| compound | system | theory | mean nearest-neighbour distance [angstrom] | thickness excluding van der Waals radii [angstrom] | lattice constant a [angstrom] | lattice constant b [angstrom] | mean bond length between the Re site and its 6 nearest neighbours [angstrom] |
|---|---|---|---|---|---|---|---|
| Re$_2$Te$_3$S | isolated sheet | PBEsol | 2.521 | 3.724 | 3.231 | 6.144 | 2.639 |